Calculated properties

Crystal; System; Functional; Remark; Result
Si2N2O glass; reaction Si-N + H2S → Si-SH + H-N of one molecule with one Si-N bond, a single 1.69 Å bond taken as typical, Si under attack has 3 Si–N and 1 Si–O bonds, leaving N bridges 3 Si with angles of 121° and 139° to the attacked bond; transition-state theory on r2SCAN+rVV10; "not checked against measurements; a learned potential made the glass; other bonds change too; the attacked bond doesn't fully break; no tunnelling or back reaction"; "log10 of the prefactor in s⁻¹ (including the zero-point term, 25 °C) 14.6; log10 of the rate constant in s⁻¹ (once the molecule is beside the bond, 400 °C) 9.5; log10 of the rate per bond in s⁻¹ (in equilibrium with the gas at 1 bar, 400 °C) -21.7; log10 of the prefactor in s⁻¹ (including the zero-point term, 400 °C) 13.8; log10 of the rate constant in s⁻¹ (once the molecule is beside the bond, 900 °C) 11.1; log10 of the rate per bond in s⁻¹ (in equilibrium with the gas at 1 bar, 900 °C) -10.6"
GeO2 glass; reaction Ge-O + HCl → Ge-Cl + H-O of one molecule with one Ge-O bond, for one representative 1.75 Å Ge–O bond, attacked Ge coordinated by 4 O, leaving O by 2 Ge, Ge–O–Ge angle 126°; transition-state theory on r2SCAN+rVV10; "not checked against measurements; a learned potential made the glass; the highest of 2 saddles; no tunnelling or back reaction"; log10 of the prefactor in s⁻¹ (including the zero-point term, 900 °C) 12.1
amorphous SiO_x (x = 1.5) in a supercell of composition Si44O66; reaction Si-Si + H2 → Si-H + H-Si of one molecule with one Si-Si bond, at a 2.36 Å bond chosen for low transition-state and product energies, attacked Si: 2 O + 2 Si, leaving Si: 2 O + 2 Si at 100°, 101° and 108° to the bond; transition-state theory on r2SCAN+rVV10; "not checked against measurements; the glass is a bond-switching model; other bonds change too; the highest of 2 saddles; no tunnelling or back reaction"; log10 of the prefactor in s⁻¹ (including the zero-point term, 900 °C) 12.5
La2Si2O7 glass; reaction La-O + NH3 → La-NH2 + H-O of one molecule with one La-O bond, for one 2.43 Å bond chosen as representative, with 8 O around the La under attack and 1 Si plus 2 La around the leaving O, at 108° and 157° to the bond; transition-state theory on r2SCAN+rVV10; "not checked against measurements; a learned potential made the glass; other bonds change too; a higher saddle may lie on the way; no tunnelling or back reaction"; "log10 of the prefactor in s⁻¹ (including the zero-point term, 25 °C) 15.1; log10 of the prefactor in s⁻¹ (including the zero-point term, 400 °C) 13.9; log10 of the prefactor in s⁻¹ (including the zero-point term, 900 °C) 13.6"
GeS2 glass; reaction S-S + NH3 → S-NH2 + H-S of one molecule with one S-S bond, d(S–S) = 2.02 Å for a single typical bond, attacked S: 1 S, 1 Ge, leaving S: 1 S, 1 Ge, 105° to the bond; transition-state theory on r2SCAN+rVV10; "not checked against measurements; a learned potential made the glass; the highest of 2 saddles; no tunnelling or back reaction"; log10 of the prefactor in s⁻¹ (including the zero-point term, 900 °C) 12.1
H-containing amorphous SiOCN (11 at.% H, simulated as Si40O40N18C10H14); reaction Si-O + HCl → Si-Cl + H-O of one molecule with one Si-O bond, single typical site: bond length 1.62 Å, Si under attack with 3 O and 1 N neighbors, departing O with 2 Si neighbors and a bond angle of 120°; transition-state theory on r2SCAN+rVV10; "not checked against measurements; the glass is a bond-switching model; rough, as the saddle's unstable mode wasn't resolved; the attacked bond doesn't fully break; a higher saddle may lie on the way; no tunnelling or back reaction"; "log10 of the prefactor in s⁻¹ (including the zero-point term, 25 °C) 11.4; log10 of the rate constant in s⁻¹ (once the molecule is beside the bond, 400 °C) -3.1; log10 of the rate per bond in s⁻¹ (in equilibrium with the gas at 1 bar, 400 °C) -8.9; log10 of the prefactor in s⁻¹ (including the zero-point term, 400 °C) 11.9; log10 of the rate constant in s⁻¹ (once the molecule is beside the bond, 900 °C) 3.4; log10 of the rate per bond in s⁻¹ (in equilibrium with the gas at 1 bar, 900 °C) -2.7"
SiO2 (amorphous, Si:OH = 6:1, model formula Si36O75H6); reaction Si-OH + H2S → Si-SH + H2O of one molecule with one Si-OH bond, attack at Si with 4 O nearest neighbors, breaking a typical 1.62 Å bond to O, which has 1 H and 1 Si as neighbors and a bond angle of 114°; transition-state theory on r2SCAN+rVV10; "not checked against measurements; the glass is a bond-switching model; the highest of 2 saddles; no tunnelling or back reaction"; "log10 of the prefactor in s⁻¹ (including the zero-point term, 25 °C) 10.9; log10 of the rate constant in s⁻¹ (once the molecule is beside the bond, 400 °C) -2.9; log10 of the rate per bond in s⁻¹ (in equilibrium with the gas at 1 bar, 400 °C) -7.2; log10 of the prefactor in s⁻¹ (including the zero-point term, 400 °C) 11.5; log10 of the rate constant in s⁻¹ (once the molecule is beside the bond, 900 °C) 3.4; log10 of the rate per bond in s⁻¹ (in equilibrium with the gas at 1 bar, 900 °C) -2.1"
amorphous SiBCN with 8% H (modelled as Si28B24N54C8H10); reaction B-C + CH3OH → B-OCH3 + H-C of one molecule with one B-C bond, at one 1.65 Å bond picked for a low transition state, with the attacked B bonded to 2 N and 1 C, and the leaving C to 3 B and 1 Si at angles of 103°, 113° and 117° to the bond; transition-state theory on r2SCAN+rVV10; "not checked against measurements; the glass is a bond-switching model; no tunnelling or back reaction"; "log10 of the prefactor in s⁻¹ (including the zero-point term, 25 °C) 14.5; log10 of the prefactor in s⁻¹ (including the zero-point term, 400 °C) 13.6; log10 of the prefactor in s⁻¹ (including the zero-point term, 900 °C) 13.3"